{"compound": "unsupported 10-cation-layer ZrO₂ (111) slab cleaved from the monoclinic P21/c phase", "system": "bare", "method": "r2SCAN+rVV10", "remark": "not checked against measurements; the k-mesh can miss a band edge", "ionisation energy (mean of both faces) [eV]": 7.12, "electron affinity (mean of both faces) [eV]": 3.05, "calculated band gap (counting any surface states) [eV]": 4.1}
{"compound": "free-standing (101) slab of polar orthorhombic (Pca21) HfO₂ with 6 cation layers", "system": "polar axis c, bare", "method": "one-shot HSE06 on r2SCAN+rVV10 orbitals and geometries", "remark": "not checked against measurements; it may have no barrier to the lower form; only metastable; the k-mesh can miss a band edge", "ionisation energy (polarization's positive face) [eV]": 5.22, "ionisation energy (polarization's negative face) [eV]": 7.31, "electron affinity (polarization's positive face) [eV]": 1.41, "electron affinity (polarization's negative face) [eV]": 3.49, "calculated band gap (counting any surface states) [eV]": 3.8}
{"compound": "free-standing (011) slab of polar orthorhombic (Pca21) Hf₀.₅Zr₀.₅O₂ with 8 cation layers", "system": "polar axis c, Hf and Zr in alternate planes, with 1 × (F⁻ added on the positive face and H⁺ added on the negative face) per 37 Å² cell", "method": "one-shot HSE06 on r2SCAN+rVV10 orbitals and geometries", "remark": "this method missed its lab check; sensitive to the arrangement of H; the k-mesh can miss a band edge", "ionisation energy (from the bulk band edge, polarization's positive face) [eV]": 9.38, "ionisation energy (from the bulk band edge, polarization's negative face) [eV]": 6.89}